First-principles data

## tetragonal Fe2PtPdGaSi [P4mm, #99]
PBEsol results
magnetic moment: 0.7 μB per atom